First-principles data

At the r2SCAN+rVV10 level, the (202̄1) surface of Y₂InSe in P6₃/mmc shows a γ_surf of 0.96 J/m2.